DFT results

PBEsol ΔSCF on r2SCAN+rVV10 geometries gives a surface Ti atom (bonded to 8 Si, and to Cl and Zr of the adsorbate; level with the adsorbate-free surface's top heavy atom; one of 2 alike) beside intact adsorbed ZrCl4 on pristine (001) facet of C54-type TiSi2 (adsorbate coverage of 0.64 per nm²) (remark: its lab check passed, but had no case like this; the thin slab distorts; the surface is metastable, as it has a lower form; partly dissociated, with a bond stretched by over 18%) a Ti 2p3/2 binding energy shift relative to the substrate peak of 0.56 eV.

PBEsol ΔSCF on r2SCAN+rVV10 geometries gives a surface Ti atom (bonded to 5 N, and to F of the adsorbate; 0.1 Å below the adsorbate-free surface's top heavy atom; one of 4 alike) beside intact adsorbed HfF4 on bare TiN (100) substrate (adsorbate coverage of 0.86 per nm²) (remark: its lab check passed, but had no case like this) a Ti 2p3/2 binding energy shift relative to the substrate peak of 0.05 eV.

HSE06 ΔSCF on r2SCAN+rVV10 geometries gives a surface Ti atom (bonded to 5 O, and to Cl of the adsorbate; 1.4 Å below the adsorbate-free surface's top heavy atom; one of 2 alike) beside the adsorbed product of the step MoO2Cl2 → MoO2Cl* + Cl* on pristine (110) facet of rutile-type TiO2 (adsorbate coverage of 0.87 per nm²) (remark: its lab check passed, but had no case like this; the product may have lower forms; less sure, as electrons probably drifted into a level that the hole pulls down; less sure for a transition metal in a compound) a Ti 2p3/2 binding energy shift relative to the substrate peak of 0.11 eV.